DFT results

Crystal, Space group, System, Theory, Result
BaSrZnGe, R3m, -, vdW-DF3-opt2, electronic density of states near the Fermi level (within about 0.2 eV) 0.512 states/eV per atom; avg. Fermi velocity vF 2.633 10⁵ m/s
NiLi3, P4/mmm, -, WC, electronic density of states near the Fermi level (within about 0.2 eV) 0.608 states/eV per atom; avg. Fermi velocity vF 4.691 10⁵ m/s
TaNbMo4, P-3m1, -, SCAN+rVV10, electronic density of states near the Fermi level (within about 0.2 eV) 0.446 states/eV per atom
Sc2SnP, Cmcm, -, r²SCAN, electronic density of states near the Fermi level (within about 0.2 eV) 0.382 states/eV per atom
In2S, C2/m, -, r²SCAN, electronic density of states near the Fermi level (within about 0.2 eV) 0.207 states/eV per atom
MgLaAg2Cu2, P-3m1, -, HSE, electronic density of states near the Fermi level (within about 0.2 eV) 0.310 states/eV per atom
BaAgAl3, I4mm, same cell size and shape as BaAgGa3, vdW-DF-C09, electronic density of states near the Fermi level (within about 0.2 eV) 0.475 states/eV per atom
Cd4Pd2GaAl, P-6m2, same cell size and shape as Mg4Pd2GaAl, r²SCAN, electronic density of states near the Fermi level (within about 0.2 eV) 0.213 states/eV per atom